Simulation summary

Compound; System; Method; Remark; Electrostatic potential step Δφ across the slab (vacuum above minus below) [mV]
bilayer of α-In2Se3-type Ga2S3 (fourfold side down) in AbBcA AcCbA stacking; sites lettered from the bottom, anions in capitals; rev-vdW-DF2; not checked against measurements; -2778.2